Simulation summary

Q: What does PET-MAD-S 1.6 (machine-learned potential) give for the (0 1 0) face of LiP (space group P21/c) (7.4 Å thick film)?
A: The surface energy is 0.77 J/m2.

Q: What does r²SCAN give for the (110) surface of BaIrP (space group Cmce) (9.1 Å film)?
A: The surface energy is 0.88 J/m2.

Q: What does GGA-PBEsol give for the (11-20) face of BiInSe2 (space group R3m) (6.3 Å thick film)?
A: The surface energy is 0.40 J/m2.

Q: What does r²SCAN give for the (1 0 0) face of Ni3Pt2Co2 (space group C2/m) (12.0 Å thick film)?
A: The surface energy is 2.45 J/m2.